When cobalt in an interstitial position in 3C-SiC (net charge -1 e) is calculated with HSE06 (partly with r²SCAN force constants) + T-matrix (remark: not checked against measurements; the defect's scattering is probably a little low; a charged defect's resonance can depend on the cell's size), the lowest resonant phonon-scattering frequency (sharp or broad, from the scattering phase shifts) is 5.7 THz.